Simulation summary

Task: estimate the DFT (LDA) result for platinum(IV) selenide (P-3m1, no. 164) (with the lattice vectors of HfSe<sub>2</sub>).
Answer: calculated E<sub>g</sub>^dir 0.707 eV

Q: What does DFT-r2SCAN give for ordered Sn<sub>0.5</sub>Ge<sub>0.5</sub> (P6<sub>3</sub>mc, no. 186) (uniaxial ε_[11-20] = +1.6%, ε<sub>⊥</sub> = 0) (remark: without LO-TO splitting)?
A: The maximum zone-center phonon frequency (no LO-TO splitting) is 236 cm^-1.

Q: What does DFT-PBEsol give for Mn<sub>3</sub>Hg<sub>2</sub>O<sub>8</sub> (C2/m, no. 12)?
A: The calculated band gap E<sub>g</sub> is 0.5 eV.

Task: estimate the DFT-PBE result for Co<sub>12</sub>Mo<sub>2</sub>NbTa (P-6m2, no. 187) (+0.5% equibiaxial strain in (0001)).
Answer: length of lattice vector a 5.158 Å, c-axis length 8.209 Å, ρ 10.30 g/cm3, average nearest-neighbor distance 2.496 Å, shortest bond length from Ta to its first coordination sphere 2.579 Å and distance from Ta to its farthest first-shell neighbor 2.584 Å

Q: What does DFT-PBE give for Sn<sub>2</sub>LaKO<sub>6</sub> (P4/mmm, no. 123)?
A: The formation enthalpy is -1.9 eV atom⁻¹.

Q: What does HSE06@PBE give for a sheet of WRe2S3Se3 (remark: doubtful)?
A: The VBM depth below vacuum is 4.8 eV.

Task: estimate the DFT-r2SCAN result for ReMoS<sub>3</sub>Se (P3m1, no. 156) (uniaxial strain ∥ [1-100]: +1.5%).
Answer: DOS within ~0.2 eV of E<sub>F</sub> 0.438 states/eV per atom

Task: estimate the DFT (LDA) result for GeSc<sub>2</sub>S<sub>2</sub>Te<sub>2</sub> (I-4m2, no. 119).
Answer: electron band mass 0.47 m0